Formula, Space group, Theory, Remark, Result
Ru2Al, Cmcm, DFT-r2SCAN, -, elastic tensor component C44 97.2 GPa; elastic tensor component C55 165 GPa; elastic tensor component C66 183 GPa
Sr2Ge3Si, Fmmm, DFT-r2SCAN, elastically unstable, elastic tensor component C11 76.8 GPa; elastic tensor component C12 12.8 GPa; elastic tensor component C13 35.7 GPa; elastic tensor component C22 63.5 GPa; elastic tensor component C23 40.1 GPa; elastic tensor component C33 78.7 GPa